Computed values

| Crystal | Space group | System | Method | Remark | Result |
|---|---|---|---|---|---|
| YSc2Rh3 | No. 123 | - | HSE06 | doubtful: it includes the strain energy of another functional's geometry | formation energy -1.17 eV/atom |
| Mg2SiSn | No. 139 | - | HSE06 | - | formation energy 0.07 eV/atom |
| Cd5Se4Te | R3m | - | Stillinger-Weber (force field) | - | cell volume per atom 28.9 Å^3/atom |
| AuGeSb | No. 198 | - | BEEF-vdW | - | formation energy 0.05 eV/atom |
| CuSiO3 | Pmma | +1.5% uniaxial strain along [010] | r²SCAN+D3(BJ) | not the ground state | net spin moment 0.20 μB/atom |
| Mg3HgTe4 | No. 215 | - | PET-OMat-S (machine-learned potential) | without LO-TO splitting | highest-frequency Γ mode without LO–TO splitting 254 cm^-1 |
| Cu2InGaTe4 | No. 121 | - | WC | - | cell volume per atom 28.4 Å^3/atom |
| Ga2BP3 | No. 156 | (0001) in-plane biaxial strain of -1.5% | r²SCAN | - | εzz (z normal to the (0001) plane) 0.560 % |
| Mo3IrCuAl3 | No. 156 | - | TM | - | cell volume per atom 15.5 Å^3/atom |
| ScAgO2 | No. 194 | under 16 GPa | r²SCAN | without LO-TO splitting | highest-frequency Γ mode without LO–TO splitting 757 cm^-1 |
| Ca2ScWS3O3 | No. 1 | - | GGA-PBEsol | without LO-TO splitting | highest-frequency Γ mode without LO–TO splitting 761 cm^-1 |
| HgZnSSe | No. 160 | (0001) plane strained biaxially by -1.5%, remaining dimensions unchanged | r²SCAN | - | mean NN distance 2.446 Å; shortest center-to-vertex distance in the Hg coordination polyhedron 2.484 Å; longest Hg bond length in the first coordination shell 2.612 Å |
| GaAlN2 | No. 26 | (001) in-plane biaxial strain of -3% | HSE06 | - | calculated direct band gap 4.591 eV; energy relative to the unstrained structure 31.25 meV atom⁻¹; average in-plane normal stress (+ tensile, − compressive) -15.84 GPa |
| Cs2HOCl | P21/m | - | r²SCAN+D3(BJ)-ATM | without LO-TO splitting | highest-frequency Γ mode without LO–TO splitting 3769 cm^-1 |
| HfSeTe | P3m1 | +2% biaxial strain in the (0001) plane | HSE06+D3(BJ) | - | calculated bandgap 0.36 eV |
| RhCu2In | No. 119 | - | vdW-DF2 | - | N(E) within ~0.2 eV of EF 0.383 states/eV per atom; Fermi velocity averaged over the Fermi surface 6.999 10⁵ m/s |
| Y3PdMg2 | P4/mmm | - | mBEEF | - | N(E) within ~0.2 eV of EF 0.824 states/eV per atom |
| Pt3Rh | No. 221 | - | HSE06 | - | formation energy -0.01 eV/atom |
| Pt8Ag | I4/mmm | - | r²SCAN+D3(BJ)-ATM+SOC | - | formation energy 0.02 eV/atom |
| FeTaO4 | No. 119 | - | r²SCAN | - | net spin moment 0.00 μB/atom |
| Hf3TaCN3 | P4/mmm | - | r²SCAN+D3(BJ)-ATM+SOC | - | N(E) within ~0.2 eV of EF 0.294 states/eV per atom |
| ScGeS | No. 129 | - | HSE06 | - | N(E) within ~0.2 eV of EF 0.265 states/eV per atom |
| K2Na2ZrS3Se | Cm | - | HSE06 | - | calculated bandgap 3.92 eV |
| Ti2Ni2Si | No. 71 | - | PET-OMat-S (machine-learned potential) | - | G_VRH 63.02 GPa; modulus of elasticity (Hill average) 167.5 GPa; Poisson's ratio from the Hill-averaged bulk and shear moduli 0.329; polycrystalline longitudinal elastic wave velocity vl 6.472 km/s; polycrystalline transverse sound velocity 3.270 km/s; elastic Debye temperature θD 457.3 K |
| InGaPAs | No. 17 | - | r²SCAN | - | bulk modulus K 70 GPa |
| Mo3Ru2Cu3 | P-4m2 | - | GGA-PBEsol | - | bulk modulus K 250 GPa |
| Hf3VO8 | No. 71 | - | GGA-PBEsol | - | net spin moment 0.08 μB/atom |
| Cs4Na4PoTe3 | No. 107 | - | HSE06 | - | theoretical density 4.064 g/cm^3; mean NN distance 3.438 Å; a 7.576 Å; lattice parameter c 17.30 Å; average nearest-neighbor distance around Po (CN = 4) 3.237 Å; average nearest-neighbor distance around Te (CN = 4) 3.177 Å |
| K2SeS | P63mc | +1.5% biaxial strain in the (0001) plane | r²SCAN | - | static dielectric constant 6.7 |
| KHI2 | I4/mcm | - | HSE06 | - | cell volume per atom 36.1 Å^3/atom |
| La2Se3 | No. 70 | - | GGA-PBEsol | - | cell volume per atom 33.9 Å^3/atom |
| Zr2Co2NiPd | No. 12 | - | LDA | doubtful: it includes the strain energy of another functional's geometry | formation energy -0.42 eV/atom |